{"compound": "TiMo", "space_group": "Cmmm", "method": "revPBE", "near-Fermi-level density of states (DOS, window half-width ≈ 0.2 eV) [states/eV per atom]": 1.219, "mean Fermi velocity ⟨vF⟩ [10⁵ m/s]": 4.364}
{"compound": "MoPr2N2O2", "space_group": "P-6m2", "system": "at p = 2.5 GPa", "method": "PBE+U", "near-Fermi-level density of states (DOS, window half-width ≈ 0.2 eV) [states/eV per atom]": 1.185, "largest single-site spin moment (m_max) [μB]": 2.002}
{"compound": "InPdAg2Au", "space_group": "R3m", "method": "WC", "near-Fermi-level density of states (DOS, window half-width ≈ 0.2 eV) [states/eV per atom]": 0.311}
{"compound": "GaNb3", "space_group": "Pm-3m", "method": "GGA-PBE", "near-Fermi-level density of states (DOS, window half-width ≈ 0.2 eV) [states/eV per atom]": 1.192}
{"compound": "D022 Al3Mo", "method": "GGA-PBEsol", "near-Fermi-level density of states (DOS, window half-width ≈ 0.2 eV) [states/eV per atom]": 0.761, "mean Fermi velocity ⟨vF⟩ [10⁵ m/s]": 3.113, "single-crystal elastic constant C11 [GPa]": 166.2, "single-crystal elastic constant C12 [GPa]": 188.3, "single-crystal elastic constant C13 [GPa]": 84.28, "single-crystal elastic constant C33 [GPa]": 270.6}
{"compound": "Pb4C3Ge", "space_group": "P-4m2", "system": "-1% isotropic strain within the (001) plane", "method": "r2SCAN+D3(BJ)", "near-Fermi-level density of states (DOS, window half-width ≈ 0.2 eV) [states/eV per atom]": 0.157}
{"compound": "SnTaSr2O6", "space_group": "P4/mmm", "method": "GGA-PBE", "remark": "doubtful", "near-Fermi-level density of states (DOS, window half-width ≈ 0.2 eV) [states/eV per atom]": 0.096}
{"compound": "TaCrS4", "space_group": "Cmmm", "method": "GGA-PBEsol", "near-Fermi-level density of states (DOS, window half-width ≈ 0.2 eV) [states/eV per atom]": 0.414, "spin polarisation of the electronic states near the Fermi level [%]": 38.83, "largest single-site spin moment (m_max) [μB]": 2.396}
{"compound": "Ag2Au5", "space_group": "R-3m", "system": "(0001) in-plane biaxial strain of +1.5%, no out-of-plane cell relaxation", "method": "r2SCAN+rVV10", "near-Fermi-level density of states (DOS, window half-width ≈ 0.2 eV) [states/eV per atom]": 0.278}
{"compound": "IrPtP2F2", "space_group": "P3m1", "system": "at 1.5 GPa", "method": "GGA-PBE", "near-Fermi-level density of states (DOS, window half-width ≈ 0.2 eV) [states/eV per atom]": 0.535}
{"compound": "InAg2Ba", "space_group": "R-3m", "method": "GGA-PBE", "near-Fermi-level density of states (DOS, window half-width ≈ 0.2 eV) [states/eV per atom]": 0.628, "mean Fermi velocity ⟨vF⟩ [10⁵ m/s]": 5.016}
{"compound": "CuS", "space_group": "P4_2/mmc", "method": "PBE+D4", "near-Fermi-level density of states (DOS, window half-width ≈ 0.2 eV) [states/eV per atom]": 0.385, "mean Fermi velocity ⟨vF⟩ [10⁵ m/s]": 6.275}
{"compound": "Ag6O2ClI", "space_group": "P4/mmm", "system": "same cell size and shape as Na6O2ClI", "method": "GGA-PBE", "remark": "doubtful", "near-Fermi-level density of states (DOS, window half-width ≈ 0.2 eV) [states/eV per atom]": 0.103}
{"compound": "rutile WO2", "space_group": "P4_2/mnm", "method": "GGA-PBE", "near-Fermi-level density of states (DOS, window half-width ≈ 0.2 eV) [states/eV per atom]": 0.310}
{"compound": "C15 Zn2Hf", "method": "GGA-PBE", "near-Fermi-level density of states (DOS, window half-width ≈ 0.2 eV) [states/eV per atom]": 1.179, "isotropic shear modulus μ (Hill approximation) [GPa]": 56.91, "aggregate Young's modulus Y (VRH) [GPa]": 145.8, "single-crystal elastic constant C11 [GPa]": 185.9, "single-crystal elastic constant C12 [GPa]": 73.68, "single-crystal elastic constant C44 [GPa]": 57.45}
{"compound": "Pb2AlPtLa2", "space_group": "Imm2", "method": "revPBE", "near-Fermi-level density of states (DOS, window half-width ≈ 0.2 eV) [states/eV per atom]": 0.679}